Si7C [Cm]
functional: r2SCAN
cell volume per atom: 17.8 Å³ per atom

TiSi [Cmmm]
functional: PBEsol
cell volume per atom: 14.1 Å³ per atom

β-tin nitride
functional: PET-OMAD-S (machine-learned potential)
cell volume per atom: 16.6 Å³ per atom

monoclinic ZrHfSiGeO8 [#3]
functional: r2SCAN
cell volume per atom: 11.8 Å³ per atom